Calculated properties

| Crystal | Space group | System | Method | Elastic strain energy [meV atom⁻¹] | Mean in-plane stress σ∥ (positive = tensile) [GPa] |
|---|---|---|---|---|---|
| monoclinic CsK2TlCl4 | P2/m | biaxially strained by +2.4% in the (001) plane | r2SCAN+SOC | 2.381 | 0.454 |